Simulation summary

compound & symmetry & method & G [GPa] & Young's modulus [GPa] \\
\hline
FeTaB & P$\bar{6}$2m & DFT (r2SCAN) & 186 & 452 \\